Formula & Space group & Case & Functional & Remark & Result \\
\hline
B$_{2}$NP & R3m & - & DFT (PBE) & - & formation energy per atom -0.24 eV per atom \\
BeGeCTe & I212121 & neutral Te vacancy, under +3% of biaxial strain in the (010) plane (on the ordered crystal's own axes), 32-atom cell & DFT (LDA) & doubtful: the average over energy may be far from the value at the Fermi level itself, and can even change the other way & near-Fermi-level density of states (DOS, window half-width ≈ 0.4 eV) 0.235 states/eV per atom \\